DFT results

P2O5-SiO2 glass with an atomic ratio Si:P of 8:1 (model composition Si₃₂P₄O₇₄), reaction P-O + CH3OH → P-OCH3 + H-O of one molecule with one P-O bond, P–O scission at a site chosen as representative, 1.56 Å bond, target P bound to 4 O, leaving-group O shared by 1 P and 1 Si with a bridging angle of 144° by r²SCAN+rVV10 (remark: the glass is a bond-switching model; the highest of 2 saddles; the H passes by way of another atom; a higher saddle may lie on the way) -> transition-state ΔZPE with respect to the free molecule and the bare glass -0.03 eV
Si-rich a-SiN:H with 13 at.% H (Si₅₂N₅₆H₁₆ model), reaction Si-Si + H2 → Si-H + H-Si of one molecule with one Si-Si bond, one bond selected for low TS energy, r = 2.6 Å, CN(attacked Si) = 2 N + 2 Si, CN(leaving Si) = 1 N + 3 Si, angles to the bond at the leaving atom 109°, 112° and 126° by r²SCAN+rVV10 (remark: the glass is a bond-switching model; other bonds change too) -> transition-state ΔZPE with respect to the free molecule and the bare glass 0.10 eV
amorphous Si3N4 with 4.3 NH2 and 4.3 NH per nm², etch step (*N)2SiF2 + HF(g) + H2O(g) → (*N)SiF3 + *NH + H2O(g) (HF breaking the Si-N back bond, with H2O as the proton's relay; once the site has reacted with 1 HF), at the Si that starts bonded to F at 1.59, F at 1.60, N at 1.71 and N at 1.73 Å, whose 1.71 Å bond breaks, 1.16 nm² cell by r²SCAN+rVV10 (remark: one patch of a glass that a learned potential made; one site of one small amorphous model; the surface is metastable, as it has a lower form) -> ΔE_ZPE of the transition state vs. separated reactants 0.06 eV
organosilicate glass (SiCOH) with one methyl group to three Si (modelled as Si30C10O55H30), reaction Si-O + CH3OH → Si-OCH3 + H-O of one molecule with one Si-O bond, at one 1.62 Å bond picked as typical, with the attacked Si bonded to 4 O, and the leaving O to 2 Si at an angle of 136° to the bond by r²SCAN+rVV10 (remark: the glass is a bond-switching model; the highest of 2 saddles) -> transition-state ΔZPE with respect to the free molecule and the bare glass -0.03 eV
amorphous GeSe2, reaction Ge-Se + NH3 → Ge-NH2 + H-Se of one molecule with one Ge-Se bond, at one 2.4 Å bond picked for a low transition state, with the attacked Ge bonded to 4 Se, and the leaving Se to 2 Ge at an angle of 79° to the bond by r²SCAN+rVV10 (remark: a learned potential made the glass; a higher saddle may lie on the way) -> transition-state ΔZPE with respect to the free molecule and the bare glass -0.05 eV
glassy La₂Si₂O₇, reaction La-O + H2 → La-H + H-O of one molecule with one La-O bond, for cleavage of one typical La–O bond of length 2.64 Å, La center bound to 8 O, departing O bound to 1 Si and 3 La, angles at O of 94°, 98° and 113° to the bond by r²SCAN+rVV10 (remark: a learned potential made the glass; other bonds change too; the attacked bond doesn't fully break) -> transition-state ΔZPE with respect to the free molecule and the bare glass 0.18 eV, ZPVE contribution to the reaction energy ΔE_r (w.r.t. the gas-phase reactant and guest-free glass) 0.17 eV
hydroxylated cubic bixbyite Y₂O₃(111) with 3.1 bridging OH groups per nm², reaction O-H* + WF6 → O-WF5* + HF (first ligand exchange), surface cell area 1.94 nm² by r²SCAN+rVV10 (remark: other bonds change too) -> ΔE_ZPE of the TS with respect to the separated reactants -0.01 eV, ZPE(separated products) − ZPE(separated reactants) -0.05 eV